DFT results

Task: estimate the revPBE result for a film with its surfaces parallel to the (010) planes of gallium aluminum arsenide (GaAl2As3) (approximately 12 Å thick, {110} in cubic notation).
Answer: calculated band gap E_g 1.16 eV

Q: What does GGA-PBE give for hafnium tantalum silicide (HfTaSi2) (R-3m, #166) (remark: doubtful: it includes the strain energy of another functional's geometry)?
A: The E_form is -0.31 eV per atom.